Calculated properties

* Hf₀.₅Zr₀.₅O₂:Tb (Pca2₁, 18.8% cation-site substitution, 4.69% of O sites vacant for charge balance), stress-free, one quasi-random Hf13Zr13Tb6O61 cell, single domain, axis 1 the long one and 3 along the polarization as counted from fluorite: DFT-HSE06 (remark: not checked against measurements; the polar phase is strongly distorted; a more distorted form of the stress-free polar phase is lower) piezoelectric constant e33 -0.32 C/m², piezoelectric constant e31 -0.08 C/m², piezoelectric constant e32 -0.42 C/m², piezoelectric constant e15 0.01 C/m², piezoelectric constant e24 0.53 C/m²
* Lu-substituted wurtzite GaN (33.3% cation-site substitution), (0001) film at +2% biaxial strain, one quasi-random Ga32Lu16N48 cell, single domain: r2SCAN+rVV10 (remark: not checked against measurements) piezoelectric constant e33 2.31 C/m², piezoelectric constant e31 -0.53 C/m², piezoelectric constant e15 -0.17 C/m², piezoelectric constant e31,f of a clamped film -1.86 C/m²
* wurtzite ZnO with Li on 4.17% of the cation sites and compensating vacancies on 2.08% of the O sites, stress-free, one quasi-random Zn46Li2O47 cell, single domain: DFT-r2SCAN (remark: not checked against measurements) piezoelectric constant e33 1.22 C/m², piezoelectric constant e31 -0.62 C/m², piezoelectric constant e15 -0.47 C/m², piezoelectric constant e31,f of a clamped film -1.25 C/m²